First-principles data

r²SCAN on r²SCAN+rVV10 geometries run on TiN(111), with a full layer of O in the places of the next N, and H on one O in three, N atom (in C5H9N2, which has no bond to the surface; bonded to 3 C; one of 2 alike) of reacted 1,3-dimethylimidazol-2-ylidene (turned into C5H9N2 (with H from the slab, with no bond to the surface)), coverage 1.08 per nm² (remark: an idealized termination; other products may be lower; the hole is probably overscreened in this small cell; a charge-transfer final state, so the main line may lie higher) finished: Bader charge of N (with the core hole, counting its charge) = -1.22 e, adsorbate's gain of Bader electrons with the core hole (which overstates the charge transfer) = 0.97
r2SCAN meta-GGA run on TiN(001)/monoclinic HfO2(010)/TiN(001) capacitor with excess oxygen (3.7 atoms/nm²), added N atom (bonded to 2 Ti at 1.87 to 1.94 Å and 1 Hf at 1.99 Å; 1.7 Å into the monoclinic HfO2(010) from the electrode's outer plane) at interstitial N (1.7 Å into the monoclinic HfO2(010) from the electrode's outer plane) in a stack (remark: one small model of the interface; includes a wider rearrangement of the stack) finished: Bader charge of N (ground state) = -1.36 e, gain of electrons on the atom with a core hole (in the bands within about 1 eV of the Fermi level) = 0.00
r²SCAN on r²SCAN+rVV10 geometries run on non-crystalline SiO2 carrying 4.1 Si-CH3 terminations per nm² of surface, N atom (in a molecule with no bond to the surface; bonded to 2 C and Si; one of 2 alike) of intact adsorbed SiH2(NEt2)2, adsorbate coverage of 0.69 per nm² (remark: one small patch, and a learned potential made the glass) finished: Bader charge of N (ground state) = -1.58 e, Bader charge of N (with the core hole, counting its charge) = -1.34 e, adsorbate's gain of Bader electrons with the core hole (which overstates the charge transfer) = 0.05, range of the initial-state N 1s shifts over the like atoms (highest less lowest) = 0.08 eV
r2SCAN meta-GGA run on AlN, Ge incorporated on the Al sublattice complexed with interstitial N, charge 0, atom: N with 1 N at 1.47 Å, 1 Ge at 1.75 Å and 3 Al at 2.03 to 2.12 Å, part of the defect finished: Bader charge of N (ground state) = -1.41 e, change in the Bader charge of N (from the perfect crystal) = 1.00 e
r²SCAN on r²SCAN+rVV10 geometries run on bare β-Si3N4 (10-10) surface, surface N atom (bonded to 2 Si; level with the surface's top heavy atom; one of 6 alike) finished: Bader charge of N (ground state) = -2.17 e, Bader charge of N (with the core hole, counting its charge) = -1.61 e
r²SCAN on r²SCAN+rVV10 geometries run on gaseous diisopropylamine (HNiPr2), N atom (bonded to H and 2 C), gas phase, single molecule finished: Bader charge of N (ground state) = -1.13 e, Bader charge of N (with the core hole, counting its charge) = -1.16 e
r²SCAN on r²SCAN+rVV10 geometries run on amorphous Al2O3 with 7.2 OH groups/nm², N atom (bonded to 2 C and Si, and to Al of the surface) of intact adsorbed SiH3(NEt2), adsorbate coverage of 0.90 per nm² (remark: one small patch, and a learned potential made the glass; the surface is metastable, as it has a lower form) finished: Bader charge of N (ground state) = -1.54 e, Bader charge of N (with the core hole, counting its charge) = -1.35 e, adsorbate's gain of Bader electrons with the core hole (which overstates the charge transfer) = 0.12
r2SCAN meta-GGA run on c-BN, Mg incorporated on the B sublattice, in the q = -1 charge state finished: Bader charge of N (mean over 4 atoms 1.8 Å from the defect's centre) = -2.24 e, Bader charge of B (mean over 12 atoms 2.6 Å from the defect's centre) = 2.20 e
r²SCAN on r²SCAN+rVV10 geometries run on clean W(110), N atom (in C6H15NSi; bonded to 2 C and Si, and to W of the surface) of reacted SiH3(NiPr2) (split into C6H16NSi (on W) and H (on W)), adsorbate coverage of 0.88 per nm² (remark: other products may be lower) finished: Bader charge of N (ground state) = -1.42 e, Bader charge of N (with the core hole, counting its charge) = -1.28 e, adsorbate's gain of Bader electrons with the core hole (which overstates the charge transfer) = 0.66
r2SCAN meta-GGA run on sinoite (Si2N2O), missing O atom, in the q = -2 charge state (remark: the vacancy's electrons may be shared out unevenly) finished: Bader charge of N (one atom 3.7 Å from the defect's centre) = -2.32 e, Bader charge of Si (one atom 4.3 Å from the defect's centre) = 3.12 e, Bader charge of N (one atom 4.9 Å from the defect's centre) = -2.27 e
r2SCAN meta-GGA run on amorphous HfO2 and amorphous SiO2 between TiN(001) electrodes with 1.7 more O per nm², added N atom (bonded to 1 Ti at 1.89 Å and 2 Hf at 1.96 to 2.07 Å; 2.0 Å into the amorphous HfO2 from the electrode's outer plane) at N on O's site (2.0 Å into the amorphous HfO2 from the electrode's outer plane) in a stack (remark: one small model of the interface) finished: Bader charge of N (ground state) = -1.58 e, gain of electrons on the atom with a core hole (in the bands within about 1 eV of the Fermi level) = -0.01
r²SCAN on r²SCAN+rVV10 geometries run on bare RuAl (110) substrate, N atom (bonded to 2 C and Hf) of intact adsorbed HfCp(NMe2)3, adsorbate coverage of 1.00 per nm² (remark: partly dissociated, with a bond stretched by over 18%; at best metastable, as a reacted form is lower; the hole is probably overscreened in this small cell; a charge-transfer final state, so the main line may lie higher) finished: Bader charge of N (with the core hole, counting its charge) = -1.19 e, adsorbate's gain of Bader electrons with the core hole (which overstates the charge transfer) = 0.77
r²SCAN on r²SCAN+rVV10 geometries run on Ru(0001) with a quarter monolayer of atomic oxygen adsorbed at hcp hollows in a (2×2) arrangement, N atom (bonded to 3 Ru of the surface) of adsorbed atomic N, adsorbate coverage of 0.99 per nm² finished: Bader charge of N (ground state) = -0.76 e, Bader charge of N (with the core hole, counting its charge) = -0.84 e, adsorbate's gain of Bader electrons with the core hole (which overstates the charge transfer) = 1.08
r²SCAN on r²SCAN+rVV10 geometries run on clean Si-Co-Si trilayer-terminated CoSi2(111), N atom (in C3H10AlN; bonded to 3 C and Al) of reacted AlH3(NMe3) (split into C3H11AlN (on Co and Si) and H (on Co)), adsorbate coverage of 0.91 per nm² (remark: other products may be lower; the hole is probably overscreened in this small cell) finished: Bader charge of N (with the core hole, counting its charge) = -1.21 e, adsorbate's gain of Bader electrons with the core hole (which overstates the charge transfer) = 0.46
r2SCAN meta-GGA run on GaN, Ge incorporated on the Ga sublattice, in the q = +1 charge state finished: Bader charge of N (mean over 4 atoms 1.9 Å from the defect's centre) = -1.61 e, Bader charge of Ga (mean over 12 atoms 3.2 Å from the defect's centre) = 1.62 e
r²SCAN on r²SCAN+rVV10 geometries run on clean NiSi(010) (Pnma setting, b the shortest axis), N atom (in C3H10AlN; bonded to 3 C and Al) of reacted AlH3(NMe3) (split into C3H11AlN (on Ni and Si) and H (on Si)), adsorbate coverage of 0.89 per nm² (remark: the thin slab distorts; the surface is metastable, as it has a lower form; other products may be lower; the hole is probably overscreened in this small cell) finished: Bader charge of N (with the core hole, counting its charge) = -1.21 e, adsorbate's gain of Bader electrons with the core hole (which overstates the charge transfer) = 0.50
r²SCAN on r²SCAN+rVV10 geometries run on bare amorphous InGaZnO4, N atom (bonded to 2 C and Hf, and to Zn of the surface) of intact adsorbed Hf(NMe2)4, coverage 0.86 per nm² (remark: one small patch, and a learned potential made the glass; partly dissociated, with a bond stretched by over 18%) finished: Bader charge of N (ground state) = -1.27 e, Bader charge of N (with the core hole, counting its charge) = -1.21 e, adsorbate's gain of Bader electrons with the core hole (which overstates the charge transfer) = 0.28
r²SCAN on r²SCAN+rVV10 geometries run on clean Co(0001), N atom (bonded to 2 H and C, and to Co of the surface) of intact adsorbed aniline, adsorbate coverage of 1.19 per nm² finished: Bader charge of N (ground state) = -1.27 e, Bader charge of N (with the core hole, counting its charge) = -1.30 e, adsorbate's gain of Bader electrons with the core hole (which overstates the charge transfer) = 0.66
r²SCAN on r²SCAN+rVV10 geometries run on hydroxylated anatase TiO2 (001) facet with 4.7 singly coordinated OH groups per nm², N atom (in C4H12N, which has no bond to the surface; bonded to 3 H and C; donating 2 H bonds to O) of reacted BuNH2 (turned into C4H12N (with H from the slab, with no bond to the surface)), adsorbate coverage of 0.78 per nm² (remark: the real surface's full reconstruction is left out; other products may be lower) finished: Bader charge of N (ground state) = -1.24 e, Bader charge of N (with the core hole, counting its charge) = -1.24 e, adsorbate's gain of Bader electrons with the core hole (which overstates the charge transfer) = 0.17
r²SCAN on r²SCAN+rVV10 geometries run on Ir(111)-(2×2)-O (θ = 1/4, fcc sites), N atom (in C6H19N3Si; bonded to 2 C and Si) of reacted SiH(NMe2)3 (rearranged), adsorbate coverage of 0.98 per nm² (remark: other products may be lower) finished: Bader charge of N (ground state) = -1.58 e
r2SCAN meta-GGA run on metal-insulator-metal stack (amorphous HfO2, TaN(001) electrodes), N atom (bonded to 5 Ta at 2.13 to 2.34 Å and 1 Hf at 2.63 Å; in the electrode's outer plane) in a stack (remark: one small model of the interface) finished: Bader charge of N (ground state) = -1.75 e
r²SCAN on r²SCAN+rVV10 geometries run on Si(100)-2×1 surface saturated with H–Si–Si–OH dimers, all oriented the same way within a row, N atom (in C5H9N2, which has no bond to the surface; bonded to 3 C; one of 2 alike) of reacted 1,3-dimethylimidazol-2-ylidene (turned into C5H9N2 (with H from the slab, with no bond to the surface)), adsorbate coverage of 0.85 per nm² (remark: other products may be lower; less sure, as electrons probably drifted into a level that the hole pulls down) finished: Bader charge of N (with the core hole, counting its charge) = -1.21 e, adsorbate's gain of Bader electrons with the core hole (which overstates the charge transfer) = 0.15
r²SCAN on r²SCAN+rVV10 geometries run on bare Mo(110), N atom (in C8H24N4Ta; bonded to 2 C and Ta, and to Mo of the surface; N-C 1.46 to 1.47 Å, N-Ta 2.15 Å, N-surface Mo 2.27 Å) of reacted Ta(NMe2)5 (split into C8H24N4Ta (on Mo) and C2H6N (on Mo)), coverage 0.89 per nm² (remark: other products may be lower) finished: Bader charge of N (ground state) = -1.25 e, Bader charge of N (with the core hole, counting its charge) = -1.21 e, adsorbate's gain of Bader electrons with the core hole (which overstates the charge transfer) = 0.74
r²SCAN on r²SCAN+rVV10 geometries run on OH-terminated m-HfO2(-111) (terminal OH: 2.3 nm⁻², bridging OH: 2.3 nm⁻²), N atom (in C6H15HfN2; bonded to 2 C and Hf, and to Hf of the surface; N-C 1.46 to 1.49 Å, N-Hf 2.15 Å, N-surface Hf 2.27 Å) of the adsorbed product of the step O-Hf(NEtMe)3* → O-Hf(NEtMe)(NMeCHMe)* + HNEtMe (earlier: Hf(NEtMe)4 binds at O-H and loses NEtMe as HNEtMe), adsorbate coverage of 0.76 per nm² (remark: the product may have lower forms) finished: Bader charge of N (ground state) = -1.28 e, Bader charge of N (with the core hole, counting its charge) = -1.20 e, adsorbate's gain of Bader electrons with the core hole (which overstates the charge transfer) = 0.26